Computed values

Crystal	Space group	Case	Method	Remark	Result
hexagonal tantalum silicide TaSi2	P6222, #180	gallium interstitial	PBEsol on r2SCAN geometries	not checked against measurements; it pushes an atom of Si off its site	solution energy (against bulk Ga) 4.39 eV
orthorhombic iridium silicide IrSi	Pnma, #62	manganese at the iridium position	PBEsol on r2SCAN geometries	not checked against measurements	solution energy (against bulk Mn and bulk Ir) 0.68 eV